DFT results

Q: What does LAK on r2SCAN geometries give for an O atom (bonded to 3 In and 1 Ga at 2.09 to 2.40 Å) in non-crystalline In-Ga oxide of metal composition In:Ga = 1:2 (defect-free, quenched sample 7) (remark: such values missed their lab check; a learned potential made the glass)?
A: The ¹⁷O quadrupolar coupling constant C_Q is 3.43 MHz.